We ran GGA-PBEsol on copper metavanadate (P-1) (+0.75% equibiaxial strain in (010)) (remark: doubtful) and found that its strain normal to the (010) plane is -0.057 %. When CuMn6Pt5 (Pmmm) (-2.4% equibiaxial strain in (010)) is calculated with GGA-PBE (remark: doubtful), the strain normal to the (010) plane is 3.565 %. When distorted inverse spinel lithium copper vanadate (-4.5% equibiaxial strain in (010)) is calculated with GGA-PBEsol (remark: doubtful), the strain normal to the (010) plane is 3.541 %. When ordered Sn0.75Ge0.75Si1.5N4 (P1) (-2.25% equibiaxial strain in (010)) is calculated with r²SCAN, the strain normal to the (010) plane is 1.855 %. When Ag2CoCu (P2/m) (-1.6% equibiaxial strain in (010)) is calculated with GGA-PBEsol (remark: doubtful), the strain normal to the (010) plane is 1.382 %. When AgInSn (Cm) (-1% equibiaxial strain in (010)) is calculated with GGA-PBE, the strain normal to the (010) plane is 1.130 %. When CoGeNiSi (P21) (-3% equibiaxial strain in (010)) is calculated with GGA-PBEsol, the strain normal to the (010) plane is 3.663 %.